Calculated properties

We ran r2SCAN+rVV10 on rubidium barium uranium selenide (RbBaUSe4) (space group I4mm) and found that its nearest neighbours (U–Se) is 2.66 Å, its nearest neighbours (Ba–Se) is 3.24 Å and its nearest neighbours (Rb–Se) is 3.27 Å.
When strontium calcium iridium oxide (SrCa2IrO5) (space group Immm) is calculated with DFT (r2SCAN), the largest spin moment within a sphere is 0.27 μB.
We ran r2SCAN shifted to the HSE06 gap on ScIn2F5 (space group C2/c) and found that its refractive index at long wavelengths is 1.92, its electronic permittivity is 3.70, its refractive index at 589 nm is 2.04, its birefringence at long wavelengths is 0.274, its birefringence at 589 nm is 0.399 and its Abbe number is 9.5.
We ran DFT (r2SCAN) on ordered LaSn0.5Si0.5 (space group Amm2) and found that its electrons per atom (filled shells, La 5d) is 2.2, its band centre from the Fermi level (filled shells, La 5d) is -1.81 eV, its electrons per atom (filled shells, La 4f) is 0.1, its band centre from the Fermi level (filled shells, La 4f) is -1.45 eV, its electrons per atom (filled shells, Sn 5s) is 1.3 and its band centre from the Fermi level (filled shells, Sn 5s) is -7.35 eV.
We ran DFT (r2SCAN) on the Mn-Ni-Al compound MnNi8Al2 (space group C2/m) and found that its site moments (Mn) is 3.54 μB.
When AcCdIO6 (space group P312) is calculated with DFT (r2SCAN), the electron density of states mass is 0.49 m_e, the effective density of conduction states at 300 K is 8.6e+18 per cm³, the distance to the next conduction band is 3.08 eV, the hole mass is 6.3 m_e, the hole density of states mass is 12 m_e and the effective density of valence states at 300 K is 1.1e+21 per cm³.
When yttrium vanadium iridium silicide (Y2VIr4Si3) (space group P-4m2) is calculated with DFT (r2SCAN), the bulk modulus is 189 GPa.
When φ-AgIn2 (space group I4/mcm) is calculated with DFT (r2SCAN), the field gradient Vzz (Ag) is -3.18 ×10²¹ V/m², the field gradient's asymmetry (Ag) is 0.00, the field gradient Vzz (In) is 3.84 ×10²¹ V/m², the field gradient's asymmetry (In) is 0.72, the quadrupole coupling size (In) is 71.6 MHz and the highest NQR line (In) is 11.4 MHz.